Computed values

Formula & System & Functional & A$_{iso}$(¹³C) [MHz] & b(¹³C) (where A∥ = a + 2b) [MHz] & Site spin magnetisation (Voronoi-cell integration) [electrons] & Atomic s spin population ρ$_s$ (PAW sphere) [electrons] & Local p-channel spin population (PAW-sphere projection) [electrons] \\
\hline
4H-SiC & pair made of a vanadium atom occupying a Si lattice site and a Be atom occupying a Si lattice site, 4H polytype, charge -2, spin 1/2, on the hexagonal site of Si and the quasi-cubic site of Si, about Cs symmetry, nucleus: C with 2 Si at 1.83 Å, 1 V at 1.85 Å and 1 Be at 1.96 Å, 1.85 Å from the atom with the most spin & HSE06 hybrid DFT & -24.8 & -3.25 & -0.067 & -0.005 & -0.046 \\